First-principles data

[DFT-PBEsol] Al2IrRh in P4/mmm, (110) surface plane, 6.3 Å thick: computed band gap = 0.0 eV
[revPBE] delta′-NTi2 in I4_1/amd, carbon on the nitrogen site (C_N), 1 out of 10: density of states within about 0.4 eV of the Fermi level = 0.472 states/eV per atom